Calculated properties

| formula | space group | functional | remark | hole mass (harmonic mean over directions) [m_e] |
|---|---|---|---|---|
| orthorhombic NaLi₂Lu₃Rh₃Sb₃ | Imm2, orthorhombic | DFT-PBEsol | doubtful | 0.251 |